formula	space group	system	functional	atomic volume [Å³/atom]
TaPdGe	P4/nmm	-	DFT-PBEsol	17
ordered SnS$_{0.25}$Se$_{0.5}$Te$_{0.25}$	Pmm2	+1% (001) biaxial strain	DFT-PBEsol	27